Computed values

We ran r2SCAN on a neutral zirconium vacancy in GaPdRuZr (I-4m2, tetragonal) (calculated in a cell of 32 atoms) and found that its mean outward shift of the defect site's first shell of neighbours is -0.083 Å and its largest shift of a host atom is 0.129 Å.

We ran HSE06 on CaCs₂ClI₃ (Immm, orthorhombic) and found that its volume is 47.2 Å³ per atom.